Calculated properties

compound & functional & remark & result \\
\hline
monolayer BN stacked on monolayer In2Se3-down & HSE06 with r2SCAN's spin-orbit shift & - & calculated bandgap of In$_{2}$Se$_{3}$-down 1.50 eV; calculated bandgap of BN 5.65 eV \\
ScPt (110)/trigonal La$_{2}$O$_{3}$ (0001) stack, coincidence cell 2 & r2SCAN+rVV10 & this method failed a lab check: work of separation & work of separation W$_{sep}$ 1.75 J/m2 \\